DFT results

We ran LDA on a sheet of FeSe (+2% uniaxial strain along a shortest lattice vector) (remark: doubtful) and found that its lowest optical phonon frequency at Γ (imaginary shown as negative) is 138.2 1/cm. When LaBO3 in Pnma is calculated with SevenNet-0 (machine-learned potential), the lowest optical phonon frequency at Γ (imaginary shown as negative) is 80.59 1/cm. We ran PBEsol on orthorhombic AlBN2 in Pmc2_1 (uniaxial [100] strain of +1%) and found that its lowest optical phonon frequency at Γ (imaginary shown as negative) is 252.3 1/cm, its ⟨ε∞⟩ is 4.838 and its directionally averaged long-wavelength refractive index is 2.199. When InAlN2 in P3m1 (+2% biaxial strain in the (0001) plane) is calculated with PBE, the lowest optical phonon frequency at Γ (imaginary shown as negative) is 148.5 1/cm. We ran GFN1-xTB (tight binding) on tetragonal SiGe in I-4m2 (-2.4% (001) biaxial strain) and found that its lowest optical phonon frequency at Γ (imaginary shown as negative) is 69.09 1/cm. When tetragonal CrZrCN in P4/mmm is calculated with MACE-MPA-0 (machine-learned potential), the lowest optical phonon frequency at Γ (imaginary shown as negative) is 173.4 1/cm. When tetragonal ScInAlN3 in I4mm is calculated with PET-MAD-S 1.6+D3(BJ) (machine-learned potential), the lowest optical phonon frequency at Γ (imaginary shown as negative) is -145.2 1/cm. When rhombohedral Sc2InGaO6 in R3 is calculated with PBE, the lowest optical phonon frequency at Γ (imaginary shown as negative) is 152.7 1/cm. We ran GFN1-xTB (tight binding) on zinc blende gallium arsenide (uniaxial [110] strain of +1.6%) and found that its lowest optical phonon frequency at Γ (imaginary shown as negative) is 206.3 1/cm. We ran PBEsol+D3(BJ) on wurtzite aluminum arsenide and found that its lowest optical phonon frequency at Γ (imaginary shown as negative) is 64.03 1/cm. We ran PET-OMat-S+D3(BJ) (machine-learned potential) on Al4Sb3P in P-43m (-3% biaxial strain in the (001) plane) and found that its lowest optical phonon frequency at Γ (imaginary shown as negative) is 57.35 1/cm. When monoclinic protactinium oxytribromide in C2/m ([100], [010] shear strain component = +2.4%) is calculated with r2SCAN+D3(BJ), the lowest optical phonon frequency at Γ (imaginary shown as negative) is 25.45 1/cm. We ran PBEsol on hexagonal TaPbSe2 in P-6m2 (uniaxial [11-20] strain of -1%) and found that its lowest optical phonon frequency at Γ (imaginary shown as negative) is 20.31 1/cm. When orthorhombic Ge5Si in Imm2 (uniaxial [100] strain of -2%) is calculated with PET-MAD-S 1.6 (machine-learned potential), the lowest optical phonon frequency at Γ (imaginary shown as negative) is 80.86 1/cm. When orthorhombic CoVO4 in Cmmm is calculated with SevenNet-0 (machine-learned potential), the lowest optical phonon frequency at Γ (imaginary shown as negative) is -248.1 1/cm. When wurtzite gallium nitride (uniaxial [11-20] strain of +1.5%) is calculated with GFN1-xTB (tight binding), the lowest optical phonon frequency at Γ (imaginary shown as negative) is 96.70 1/cm. We ran PET-OMAD-S (machine-learned potential) on hexagonal MgZnO2 in P-6m2 (uniaxial [0001] strain of +0.8%) and found that its lowest optical phonon frequency at Γ (imaginary shown as negative) is 193.3 1/cm. We ran r²SCAN on cubic Ta2MoCd in Fm-3m and found that its lowest optical phonon frequency at Γ (imaginary shown as negative) is 116.7 1/cm. When In2GaAlS6 in P-6m2 (at 1 GPa) is calculated with PET-OMAD-S (machine-learned potential), the lowest optical phonon frequency at Γ (imaginary shown as negative) is -130.7 1/cm. When rhombohedral GaBAs2 in R3m (under biaxial strain of +2% in the (10-10) plane, other dimensions fixed) is calculated with CHGNet 0.3.0 (machine-learned potential), the lowest optical phonon frequency at Γ (imaginary shown as negative) is 40.69 1/cm. We ran SevenNet-l3i5 (machine-learned potential) on tetragonal InAuO in P-42m and found that its lowest optical phonon frequency at Γ (imaginary shown as negative) is -185.5 1/cm. We ran PET-OMat-S+D3(BJ) (machine-learned potential) on a two-dimensional structure of Mg2H2O3 (under an in-plane biaxial strain of +1.5%) and found that its lowest optical phonon frequency at Γ (imaginary shown as negative) is 136.8 1/cm. When BaMg2P2 in P-3m1 (+0.75% biaxial strain in the (0001) plane) is calculated with PBEsol, the lowest optical phonon frequency at Γ (imaginary shown as negative) is 106.9 1/cm, the ⟨ε∞⟩ is 8.568 and the directionally averaged long-wavelength refractive index is 2.927. When trigonal InGaSb2 in P3m1 is calculated with PBEsol, the lowest optical phonon frequency at Γ (imaginary shown as negative) is 31.23 1/cm.